First-principles data

crystal	space group	functional	volume [Å³ per atom]
tetragonal Al2Sc4Lu2N	I4/mmm	PET-OMAD-S (machine-learned potential)	20